* hydroxylated bixbyite-type In₂O₃(111), 3.4 bridging OH/nm², etch step *In + *OH + HCl(g) + H2O(g) → *In-Cl + H2O(g) + H2O(g) (HCl turning OH into H2O, with H2O as the proton's relay), lateral cell size: 1.78 nm²: HSE06-D3(BJ)//r2SCAN+rVV10 (remark: not checked against measurements; includes a rearrangement after desorption) combined desorption energy of the two volatile products 1.49 eV
* H₂S-covered zinc-blende ZnS(110) (one H₂S per top Zn), a third of them dissociated into SH and H, etch step *Zn + *SH + HCl(g) + H2O(g) → *Zn-Cl + H2O(g) + H2S(g) (HCl turning SH into H2S, with H2O as the proton's relay), in-plane supercell area: 1.22 nm2: RPBE//r2SCAN+rVV10 (remark: not checked against measurements; includes a rearrangement after desorption; the reference surface relaxed to a lower form) desorption energy (E_des) of both product molecules -0.78 eV